Computed values

ωB97M-V without VV10//ωB97X-D3(BJ) gives gaseous W(CO)4 (name: tetracarbonyltungsten) a net dipole moment of 4.82 D.
PBE0-D3(BJ) gives gaseous Ti(GeH3)(NMe2)3 a permanent electric dipole moment of 4.13 D, an E_HOMO of -6.28 eV, a calculated frontier orbital energy gap of 5.44 eV, a ZPE correction to the electronic energy of 703.5 kJ/mol, a standard molar entropy at 298 K of 578 J/(mol K) and a harmonic wavenumber of the most intense infrared absorption of 2045 cm^-1.
PBE0-D3(BJ) gives gaseous B(NEt2)3 a permanent electric dipole moment of 0.00 D, an E_HOMO of -5.81 eV, a calculated frontier orbital energy gap of 5.52 eV, a ZPE correction to the electronic energy of 1116.4 kJ/mol, a standard molar entropy at 298 K of 601 J/(mol K) and a harmonic wavenumber of the most intense infrared absorption of 1468 cm^-1.
scalar-relativistic r2SCAN predicts that an isolated pair of neutral Cr and Ni atoms (lowest electronic state found, positive if the Ni end is positive) has a dipole moment with the atoms 2 Å apart of -1.63 D.
scalar-relativistic r2SCAN gives an isolated neutral O–Se atom pair (lowest-lying state found, taken as positive with the positive pole at Se) a dipole moment with the atoms 1 Å apart of -0.81 D, a dipole moment with the atoms 1.1 Å apart of -0.21 D, a dipole moment with the atoms 1.2 Å apart of 0.37 D, a dipole moment with the atoms 1.3 Å apart of 0.88 D, a dipole moment with the atoms 1.4 Å apart of 1.32 D and a dipole moment with the atoms 1.5 Å apart of 1.66 D.
scalar-relativistic r2SCAN gives an isolated neutral Sb–I atom pair (lowest-lying state found, taken as positive with the positive pole at I) a dipole moment with the atoms 0.35 Å apart of 2.37 D, a dipole moment with the atoms 0.4 Å apart of 3.77 D, a dipole moment with the atoms 0.45 Å apart of 0.44 D, a dipole moment with the atoms 0.5 Å apart of 0.21 D, a dipole moment with the atoms 0.6 Å apart of -0.01 D and a dipole moment with the atoms 0.7 Å apart of 0.38 D.
ωB97X-D3(BJ) predicts that gaseous RuH2(Me-amd)2(CO) (Me-amd: N,N'-dimethylacetamidinate) (remark: a species has a lower, rearranged form) has a net dipole moment of 4.53 D.
scalar-relativistic r2SCAN gives an isolated neutral Mg–Nb atom pair (lowest-lying state found, taken as positive with the positive pole at Nb) a dipole moment with the atoms 0.2 Å apart of -0.68 D, a dipole moment with the atoms 0.25 Å apart of 1.38 D, a dipole moment with the atoms 0.3 Å apart of 1.94 D, a dipole moment with the atoms 0.35 Å apart of 2.93 D, a dipole moment with the atoms 0.4 Å apart of 4.01 D and a dipole moment with the atoms 0.45 Å apart of -2.12 D.
scalar-relativistic r2SCAN gives an isolated pair of neutral Rh and Re atoms (lowest electronic state found, positive if the Re end is positive) a dipole moment with the atoms 1.5 Å apart of 0.21 D, a dipole moment with the atoms 1.6 Å apart of 0.47 D, a dipole moment with the atoms 1.8 Å apart of 0.92 D, a dipole moment with the atoms 2 Å apart of -1.02 D and a dipole moment with the atoms 2.2 Å apart of -0.55 D.
scalar-relativistic r2SCAN predicts that an isolated neutral Ni–Sr atom pair (lowest-lying state found, taken as positive with the positive pole at Sr) has a dipole moment with the atoms 2 Å apart of 4.66 D.
PBE0-D3(BJ) gives gaseous SnH3(OiPr) a permanent electric dipole moment of 1.26 D, an E_HOMO of -7.44 eV, a calculated frontier orbital energy gap of 7.00 eV, a ZPE correction to the electronic energy of 309.3 kJ/mol, a standard molar entropy at 298 K of 380 J/(mol K) and a harmonic wavenumber of the most intense infrared absorption of 1933 cm^-1.
scalar-relativistic r2SCAN predicts that an isolated neutral Zn–Se atom pair (lowest-lying state found, taken as positive with the positive pole at Se) has a dipole moment with the atoms 2 Å apart of -4.41 D and a dipole moment with the atoms 2.2 Å apart of -4.79 D.
scalar-relativistic r2SCAN gives an isolated neutral N–Zn atom pair (lowest-lying state found, taken as positive with the positive pole at Zn) a dipole moment with the atoms 0.4 Å apart of -0.19 D, a dipole moment with the atoms 0.45 Å apart of -1.24 D, a dipole moment with the atoms 0.5 Å apart of -1.57 D, a dipole moment with the atoms 0.6 Å apart of -1.75 D, a dipole moment with the atoms 0.7 Å apart of 0.39 D and a dipole moment with the atoms 0.8 Å apart of 0.67 D.
ωB97M-V without VV10//ωB97X-D3(BJ) predicts that gaseous YCl3 (name: yttrium trichloride) has a net dipole moment of 0.01 D.
ωB97M-V without VV10//ωB97X-D3(BJ) predicts that gaseous NiBr (name: nickel monobromide) has a net dipole moment of 4.94 D.
ωB97M-V without VV10//ωB97X-D3(BJ) predicts that gaseous MoCl3(PMe3) (name: trichloro(trimethylphosphine)molybdenum) (remark: a ground state's spin is unsure) has a net dipole moment of 6.09 D.